Computed values

Cu<sub>2</sub>CrS<sub>4</sub> (I-42m) (temperature: 600 K) was studied in r2SCAN+rVV10, where its lattice thermal conductivity along the a axis within a single 100 nm grain equals 4.0 W m-1 K-1, its intragranular κ<sub>lat</sub> along the b axis (grain size 100 nm) equals 4.0 W m-1 K-1 and its grain-interior phonon thermal conductivity parallel to c at 100 nm grain size equals 0.64 W m-1 K-1.
Within r2SCAN+rVV10, CaAl4Te7 (Pmn21) (at 600 K) is found to have a lattice thermal conductivity along the a axis within a single 100 nm grain of 0.49 W m-1 K-1, an intragranular κ<sub>lat</sub> along the b axis (grain size 100 nm) of 0.72 W m-1 K-1 and a grain-interior phonon thermal conductivity parallel to c at 100 nm grain size of 0.74 W m-1 K-1.
Sr<sub>3</sub>Ge<sub>2</sub>O<sub>7</sub> (I4/mmm) (temperature: 600 K) was studied in DFT (r2SCAN), where its lattice thermal conductivity along the a axis within a single 100 nm grain equals 3.9 W m-1 K-1, its intragranular κ<sub>lat</sub> along the b axis (grain size 100 nm) equals 3.9 W m-1 K-1 and its grain-interior phonon thermal conductivity parallel to c at 100 nm grain size equals 2.1 W m-1 K-1.
Ni(VO)2(PO4)2 (P21/c) (at 300 K) was studied in r2SCAN+U, where its lattice thermal conductivity along the a axis within a single 100 nm grain equals 4.8 W m-1 K-1, its intragranular κ<sub>lat</sub> along the b axis (grain size 100 nm) equals 3.9 W m-1 K-1 and its grain-interior phonon thermal conductivity parallel to c at 100 nm grain size equals 3.2 W m-1 K-1.
Ca<sub>3</sub>As<sub>4</sub> (Fdd2) (temperature: 300 K) was studied in r2SCAN+rVV10, where its lattice thermal conductivity along the a axis within a single 100 nm grain equals 1.6 W m-1 K-1, its intragranular κ<sub>lat</sub> along the b axis (grain size 100 nm) equals 1.3 W m-1 K-1 and its grain-interior phonon thermal conductivity parallel to c at 100 nm grain size equals 1.4 W m-1 K-1.
Within DFT (r2SCAN), potassium peroxide (Cmce) (temperature: 300 K) is found to have a lattice thermal conductivity along the a axis within a single 100 nm grain of 2.5 W m-1 K-1, an intragranular κ<sub>lat</sub> along the b axis (grain size 100 nm) of 2.2 W m-1 K-1 and a grain-interior phonon thermal conductivity parallel to c at 100 nm grain size of 2.5 W m-1 K-1.
Within DFT (r2SCAN), KYO2 (R-3m) (at 600 K) is found to have a lattice thermal conductivity along the a axis within a single 100 nm grain of 4.2 W m-1 K-1, an intragranular κ<sub>lat</sub> along the b axis (grain size 100 nm) of 4.2 W m-1 K-1 and a grain-interior phonon thermal conductivity parallel to c at 100 nm grain size of 1.8 W m-1 K-1.
Within DFT (r2SCAN), ScAlWO<sub>6</sub> (P-31c) (temperature: 600 K) is found to have a lattice thermal conductivity along the a axis within a single 100 nm grain of 2.9 W m-1 K-1, an intragranular κ<sub>lat</sub> along the b axis (grain size 100 nm) of 2.9 W m-1 K-1 and a grain-interior phonon thermal conductivity parallel to c at 100 nm grain size of 2.5 W m-1 K-1.
Within r2SCAN+U, LiVPO<sub>4</sub> (Cmcm) (temperature: 600 K) is found to have a lattice thermal conductivity along the a axis within a single 100 nm grain of 5.7 W m-1 K-1, an intragranular κ<sub>lat</sub> along the b axis (grain size 100 nm) of 4.8 W m-1 K-1 and a grain-interior phonon thermal conductivity parallel to c at 100 nm grain size of 5.8 W m-1 K-1.
Within DFT (r2SCAN), SrMg<sub>2</sub>Ga<sub>2</sub>N<sub>4</sub> (Cm) (temperature: 600 K) is found to have a lattice thermal conductivity along the a axis within a single 100 nm grain of 2.5 W m-1 K-1, an intragranular κ<sub>lat</sub> along the b axis (grain size 100 nm) of 5.0 W m-1 K-1 and a grain-interior phonon thermal conductivity parallel to c at 100 nm grain size of 2.3 W m-1 K-1.
Within r2SCAN+U, MnPdAsO<sub>6</sub> (C2/c) (temperature: 600 K) is found to have a lattice thermal conductivity along the a axis within a single 100 nm grain of 6.9 W m-1 K-1, an intragranular κ<sub>lat</sub> along the b axis (grain size 100 nm) of 5.4 W m-1 K-1 and a grain-interior phonon thermal conductivity parallel to c at 100 nm grain size of 2.9 W m-1 K-1.
Within r2SCAN+rVV10, WMoTe<sub>4</sub> (P-6m2) (temperature: 600 K) is found to have a lattice thermal conductivity along the a axis within a single 100 nm grain of 7.8 W m-1 K-1, an intragranular κ<sub>lat</sub> along the b axis (grain size 100 nm) of 7.8 W m-1 K-1 and a grain-interior phonon thermal conductivity parallel to c at 100 nm grain size of 0.37 W m-1 K-1.
CoFeS<sub>2</sub> (Aem2) (temperature: 300 K) was studied in r2SCAN+rVV10, where its lattice thermal conductivity along the a axis within a single 100 nm grain equals 7.2 W m-1 K-1, its intragranular κ<sub>lat</sub> along the b axis (grain size 100 nm) equals 7.9 W m-1 K-1 and its grain-interior phonon thermal conductivity parallel to c at 100 nm grain size equals 1.2 W m-1 K-1.
Within DFT (r2SCAN), Ba<sub>3</sub>Si<sub>6</sub>O<sub>12</sub>N<sub>2</sub> (P-3) (temperature: 300 K) is found to have a lattice thermal conductivity along the a axis within a single 100 nm grain of 2.9 W m-1 K-1, an intragranular κ<sub>lat</sub> along the b axis (grain size 100 nm) of 2.9 W m-1 K-1 and a grain-interior phonon thermal conductivity parallel to c at 100 nm grain size of 1.4 W m-1 K-1.
Within r2SCAN+rVV10, Al<sub>3</sub>Te<sub>3</sub>I (Pnma) (temperature: 300 K) is found to have a lattice thermal conductivity along the a axis within a single 100 nm grain of 0.45 W m-1 K-1, an intragranular κ<sub>lat</sub> along the b axis (grain size 100 nm) of 4.7 W m-1 K-1 and a grain-interior phonon thermal conductivity parallel to c at 100 nm grain size of 0.32 W m-1 K-1.
Within r2SCAN+U, Mn7SiO12 (I41/acd) (at 600 K) is found to have a lattice thermal conductivity along the a axis within a single 100 nm grain of 1.8 W m-1 K-1, an intragranular κ<sub>lat</sub> along the b axis (grain size 100 nm) of 1.8 W m-1 K-1 and a grain-interior phonon thermal conductivity parallel to c at 100 nm grain size of 2.0 W m-1 K-1.